{"formula": "Be2Al2Si2P5N", "sg": "P1", "xc": "DFT (PBEsol)", "remark": "doubtful", "polarization-averaged long-wavelength refractive index": 3.162}
{"formula": "MgAgCl3", "sg": "R-3", "case": "+3% biaxial strain in the (0001) plane", "xc": "r2SCAN+D3(BJ)-ATM", "polarization-averaged long-wavelength refractive index": 1.813, "birefringence Δn (n_e − n_o)": -0.075}
{"formula": "CaN4Si2Zn", "sg": "I-4, tetragonal", "xc": "DFT (PBEsol)", "polarization-averaged long-wavelength refractive index": 2.321, "birefringence Δn (n_e − n_o)": -0.048}
{"formula": "CsScSSe", "sg": "R3m", "xc": "DFT (PBEsol)", "polarization-averaged long-wavelength refractive index": 2.568}
{"formula": "Ba3O9Sc4", "sg": "R-3, rhombohedral", "xc": "r2SCAN meta-GGA", "polarization-averaged long-wavelength refractive index": 2.081, "birefringence Δn (n_e − n_o)": 0.058}
{"formula": "zinc-blende BeO", "case": "-1.5% (001) biaxial strain", "expt.": "unstrained BeO (P63mc): size of the birefringence = 0.014 (single crystal); unstrained BeO (bromellite (wurtzite type), P63mc): refractive index = 1.719 (at 589 nm)", "xc": "DFT (PBEsol)", "polarization-averaged long-wavelength refractive index": 1.769, "birefringence Δn (n_e − n_o)": 0.006}
{"formula": "Al7As5P2", "sg": "R3m, rhombohedral", "xc": "DFT (PBEsol)", "polarization-averaged long-wavelength refractive index": 3.023, "birefringence Δn (n_e − n_o)": -0.001}
{"formula": "AlC2CsO6", "sg": "R-3, rhombohedral", "xc": "DFT (PBEsol)", "polarization-averaged long-wavelength refractive index": 1.641, "birefringence Δn (n_e − n_o)": -0.141}
{"formula": "InAl5P6", "sg": "C222", "xc": "DFT (PBEsol)", "polarization-averaged long-wavelength refractive index": 2.953}
{"formula": "ordered Mg0.5Zn0.5Se", "sg": "I-42d, tetragonal", "xc": "DFT (PBEsol)", "polarization-averaged long-wavelength refractive index": 2.428}
{"formula": "AlO6Pb2Ta", "sg": "Fm-3m, cubic", "xc": "DFT (PBEsol)", "polarization-averaged long-wavelength refractive index": 2.566, "birefringence Δn (n_e − n_o)": 0.000}
{"formula": "BiGaO3", "sg": "Cm, monoclinic", "case": "12 GPa", "xc": "DFT-LDA", "polarization-averaged long-wavelength refractive index": 2.452}
{"formula": "ordered Cs0.5Rb0.5NaS", "sg": "P4mm, tetragonal", "xc": "DFT (PBEsol)", "polarization-averaged long-wavelength refractive index": 1.961, "birefringence Δn (n_e − n_o)": 0.007}
{"formula": "Br3CaCl3MgTl2", "sg": "P1, triclinic", "xc": "r2SCAN meta-GGA", "remark": "doubtful", "polarization-averaged long-wavelength refractive index": 1.895}
{"formula": "Ge2O8TaY", "sg": "I-4m2, tetragonal", "xc": "DFT (PBEsol)", "polarization-averaged long-wavelength refractive index": 2.126, "birefringence Δn (n_e − n_o)": 0.147}
{"formula": "KLiTe2Zn", "sg": "I-4m2, tetragonal", "xc": "DFT (PBEsol)", "polarization-averaged long-wavelength refractive index": 2.529}
{"formula": "CuOScSe", "sg": "P4/nmm, tetragonal", "xc": "DFT (PBEsol)", "polarization-averaged long-wavelength refractive index": 3.185}
{"formula": "Cu2LuO2ScTe2", "sg": "P4mm, tetragonal", "xc": "DFT (PBEsol)", "remark": "doubtful", "polarization-averaged long-wavelength refractive index": 3.415}
{"formula": "Ca3SSe2", "sg": "Immm, orthorhombic", "xc": "DFT (PBEsol)", "polarization-averaged long-wavelength refractive index": 2.374}
{"formula": "Ge2NbO8Y", "sg": "I-4, tetragonal", "xc": "DFT (PBEsol)", "polarization-averaged long-wavelength refractive index": 2.305, "birefringence Δn (n_e − n_o)": -0.103}
{"formula": "CsCaSb", "sg": "P4/nmm", "xc": "DFT (PBEsol)", "polarization-averaged long-wavelength refractive index": 2.532}
{"formula": "AlCs2H6K", "sg": "Fm-3m, cubic", "xc": "DFT (PBEsol)", "polarization-averaged long-wavelength refractive index": 1.911, "birefringence Δn (n_e − n_o)": 0.000}
{"formula": "La4Lu2O9", "sg": "P3m1", "xc": "DFT (PBEsol)", "polarization-averaged long-wavelength refractive index": 2.198, "birefringence Δn (n_e − n_o)": -0.027}
{"formula": "ordered Cs0.5K0.5LiTe", "sg": "P4mm, tetragonal", "xc": "DFT (PBEsol)", "polarization-averaged long-wavelength refractive index": 2.167, "birefringence Δn (n_e − n_o)": -0.094}